Within RPBE ΔSCF on r²SCAN+rVV10 geometries, a surface Ru atom (bonded to 9 Ru, and to Br and Hf of the adsorbate; 1.2 Å below the adsorbate-free surface's top heavy atom; one of 2 alike) beside intact adsorbed HfBr4 on Ru(0001) with one hcp-bound O atom per four top-layer Ru atoms (2×2 periodicity) (θ = 0.99 nm⁻²) (remark: its lab check passed, but had no case like this; partly dissociated, with a bond stretched by over 18%; a bond of the surface opens) is found to have an EB(Ru 3d5/2) (EF = 0, calibrated to one experimental line) of 279.79 eV and an EB(Ru 3d5/2) − EB(substrate Ru 3d5/2) of -0.21 eV.